DFT results

Within LDA, a sheet of HfTe5 (Cm) (1 layer) is found to have a cleavage energy E$_{cl}$ of 0.2 J m-2.
Within r²SCAN, SrB$_{2}$C$_{2}$ (I4/mcm) is found to have an atomic volume of 12 Å³/atom.
Within HISS, L12 TiPt$_{3}$ is found to have a DOS near E$_{F}$ (about ±0.4 eV) of 0.295 states/eV per atom.
Within r²SCAN+rVV10, an atomically thin sheet of PdGeS$_{3}$ (Cmc2$_{1}$) (2 layers) is found to have a mean distance to the closest neighbouring atom of 2.257 Å, a distance between the outermost atomic planes of 18.81 Å and an average spacing between neighboring layers of 10.42 Å.
A neutral Pt-on-Ni antisite defect (site 1 of 4) in Fe$_{6}$CoPtNi$_{4}$ (Cm) (36-atom cell) was studied in r²SCAN, where its average displacement of first-nearest-neighbor atoms away from the defect site equals 0.055 Å and its largest displacement of a host atom equals 0.085 Å.
SnSi$_{2}$Ge$_{3}$ (Cmc2$_{1}$) was studied in SevenNet-0 (machine-learned potential), where its wavenumber of the lowest-lying optical phonon at the Brillouin zone centre (negative if imaginary) equals 42.68 cm^-1.
Within r²SCAN, Sb substituting for Se in Cd$_{7}$S$_{5}$Se$_{2}$ (I$\bar{4}$m2) (1 in 4) is found to have an a of 4.183 Å, a c of 42.71 Å, an average bond length at the dopant site (4 nearest neighbors) of 2.761 Å and a per-atom volume change ΔV/V$_{0}$ of 1.374 %.
Within HSE06, the BaCuSi(001) surface (P2$_{1}$3) (13.1 Å film) is found to have a computed electronic band gap of 0.0 eV.
Within PBEsol, ZnS (Cm) is found to have an a of 6.546 Å, a b of 3.780 Å and a c of 15.65 Å.
SrRh$_{2}$Sn$_{2}$ (P4/nmm) was studied in PET-OMAD-S (machine-learned potential) (remark: without LO-TO splitting), where its highest phonon wavenumber at q = 0 (without LO–TO splitting) equals 222 cm^-1.
Within LDA, Ga$_{2}$TeS$_{4}$ (C2/m) is found to have a formation energy from the elements of -0.6 eV per atom.
A neutral Co-on-Rh antisite defect in Rh$_{4}$Co (I4/m) (30-atom cell, Co-rich) was studied in HSE06 (remark: doubtful: it includes the strain energy of another functional's geometry), where its defect formation energy equals -0.4 eV.
Within HSE06, the FrRhF$_{6}$(11$\bar{2}$0) surface (R$\bar{3}$) (12.0 Å film) (remark: doubtful: the cell isn't fully relaxed) is found to have a surface energy of 0.1 J m-2.
Within PBEsol+DMFT, Mn5Ge3 (Im-3m) is found to have a largest lasting magnetic moment of any d shell in the paramagnetic regime of 2.607 μB and an instantaneous d-shell moment (maximum over sites) of 2.962 μB.
A neutral Ga-on-Pt antisite defect (next to 3 Ca, 2 Ga and 4 Sn) in Ca$_{2}$Pt$_{2}$GaSn$_{3}$ (Cm) (32-atom cell, from the pure elements) was studied in r²SCAN (remark: doubtful), where its defect formation energy equals 1.9 eV.
Within PBEsol, the (11-20) surface of Cd3ZnS3Te (R3m) (4.1 Å film) is found to have an IP of 5.3 eV.
A neutral Pt vacancy (site 1 of 2) in Ba8Pt3Pd2 (C2/m) (26-atom cell) was studied in r²SCAN, where its DOS near E$_{F}$ (about ±0.4 eV) equals 0.517 states/eV per atom.
Within rev-vdW-DF2, LaZrPd2Sb2 (P-3m1) is found to have a DOS near E$_{F}$ (about ±0.2 eV) of 0.520 states/eV per atom.
Within PBEsol, the (11-20) surface of WMoAl2N4 (P3m1) (4.5 Å film) is found to have an IP of 3.7 eV.
A neutral vacant Si site (next to 1 Ge and 3 Si) in GeSi$_{3}$ (Pmm2) (32-atom cell) was studied in SCAN+rVV10, where its cell spin magnetic moment equals 2 μB and its maximum local spin moment equals 0.201 μB.
Within HSE06, Nb$_{3}$Si$_{2}$ (P4/mbm) is found to have a DOS near E$_{F}$ (about ±0.4 eV) of 0.441 states/eV per atom.
An atomically thin sheet of Mg$_{2}$Al$_{2}$S$_{2}$Se$_{3}$ (P$\bar{3}$m1) (1 layer) was studied in r²SCAN+D3(BJ), where its formation energy from the elements equals -1.3 eV per atom.
Within PBEsol, BaAl2Te4 (P4/nbm) is found to have a computed smallest direct gap of 1.411 eV.
the Pd$_{4}$SiP(110) surface (I4$_{1}$/amd) (6.0 Å film) was studied in optB88-vdW, where its electron work function equals 4.7 eV.
Sn substituting for Si in Sc3PdAl3Si2 (P31m) (1 in 6) was studied in PET-OMat-S (machine-learned potential), where its substitution energy equals 0.8 eV.
A neutral vacant vanadium site (next to 2 S, 2 Se and 8 V) in V$_{5}$Se$_{2}$S$_{2}$ (C2/m) (27-atom cell) was studied in HSE06, where its DOS near E$_{F}$ (about ±0.4 eV) equals 0.481 states/eV per atom.
Within PBEsol+SOC, In substituting for Sn in Na$_{2}$SnBr$_{4}$ (Cmmm) (1 in 4) is found to have a cell spin magnetic moment of 1 μB, a maximum local spin moment of 0.346 μB and a highest atom-resolved orbital moment m$_{L}$ in absolute value of 0.005 μB.
A neutral vacant Ag site in Sc$_{3}$Pt$_{2}$Ag$_{3}$ (P31m) (24-atom cell) was studied in HSE06, where its DOS near E$_{F}$ (about ±0.4 eV) equals 0.508 states/eV per atom.
AuCu$_{2}$AlS$_{4}$ (I$\bar{4}$2m) was studied in r²SCAN, where its a equals 5.400 Å and its c equals 10.45 Å.
Within LDA, the ScSeS(110) surface (P$\bar{1}$) (11.5 Å film) is found to have an IP of 5.9 eV.
Within HSE06, a neutral vacant O site (site 2 of 5) in HfZrO$_{4}$ (I4$_{1}$md) (48-atom cell) is found to have a computed width of the largest electronic gap close to E$_{F}$ of 3.333 eV and a computed electronic gap between occupied and empty levels of 2.047 eV.
Within HSE06, the Cs$_{4}$BeP$_{2}$(10$\bar{1}$0) surface (R$\bar{3}$m) (8.6 Å film) is found to have an E$_{vac}$ − E$_{CBM}$ of 1.1 eV.